First-principles data

F8Ni2Yb in C2, #5 by HSE06 hybrid DFT -> computed energy band gap 2.02 eV
InPdSn3 in C2/m, #12 by r2SCAN meta-GGA -> bandwidth of hyperbolic dispersion 0.00 eV, mean interband ε″ (800–2500 nm) 76
Ag3GeSr4 in Pmm2, #25 by r2SCAN meta-GGA -> elastic constant C11 44.6 GPa, elastic constant C12 20.4 GPa, elastic constant C13 24.7 GPa, elastic constant C22 60.0 GPa, elastic constant C23 23.3 GPa, elastic constant C33 46.8 GPa
AlCo28 in I-43m, #217 by r2SCAN meta-GGA -> net spin moment 1.73 Bohr magnetons per atom
AlCuF7Na2 in Imma, #74 by r²SCAN+U -> net spin moment 0.00 Bohr magnetons per atom
Cu3Sr3Zn2 in Cmcm, #63 by r2SCAN meta-GGA -> electron occupation of the 3d subshell per copper atom 9.9, copper 3d band centre (filled states only, Fermi level at zero) -2.91 eV, electron occupation of the 3d subshell per zinc atom 10, zinc 3d band centre (filled states only, Fermi level at zero) -7.48 eV
FeGe2LaRh in I-4m2, #119 by r2SCAN meta-GGA -> cell volume per atom 18.6 Å³/atom
CdCu2SSe3Si in Cm, #8 by r2SCAN meta-GGA -> conduction-band effective mass 0.15 m₀